PBEsol run on wurtzite indium(III) nitride [P6_3mc], +1.2% uniaxial strain along [11-20] finished: shear modulus (Hill average) = 54.27 GPa, Young's modulus (Hill average) = 143.4 GPa, energy relative to the unstrained cell = 0.939 meV/atom, uniaxial stress, positive in tension = 1.790 GPa, Poisson's ratio (Hill average) = 0.321, longitudinal speed of sound in a polycrystal = 5.452 km/s